Calculated properties

Formula & Space group & Method & Enthalpy of formation [eV/atom] & measured \\
\hline
tetragonal MgGa2HfN4 & I-42m, no. 121 & r2SCAN meta-GGA & -0.99 & - \\
triclinic Fe11O12 & P-1, no. 2 & HSE06 hybrid DFT & -1.56 & - \\
monoclinic CuCdGaS3 & Cm, no. 8 & r2SCAN meta-GGA & -0.72 & - \\
Tl4V2O7 & P-3m1 & r2SCAN meta-GGA & -1.88 & - \\
orthorhombic Zr2Ru5Si3 & Cmc2_1, no. 36 & r2SCAN meta-GGA & -0.74 & - \\
PdGa2 & Fm-3m & r2SCAN meta-GGA & -0.44 & - \\
CoBe & Pm-3m & revTPSS & -0.29 & - \\
rhombohedral Bi2Sb2S3 & R-3m, no. 166 & optB86b-vdW & -0.28 & - \\
monoclinic YIn3N4 & Cm, no. 8 & r2SCAN meta-GGA & -0.48 & - \\
hexagonal ordered Mg0.75Zn0.25 & P6_3/mmc, no. 194 & r2SCAN meta-GGA & -0.03 & - \\
FeCo & R-3m & r2SCAN meta-GGA & 0.01 & - \\
Li2SiO3 & Cmc21 & r2SCAN meta-GGA & -2.73 & formation enthalpy = -1649.5 kJ/mol (orthorhombic, 298.15 K) \\